First-principles data

Q: What does GGA-PBEsol give for L12 Pd3Pt (Pm-3m)?
A: The ΔE_mix vs. Fm-3m Pt and Fm-3m Pd is -19.22 meV/atom.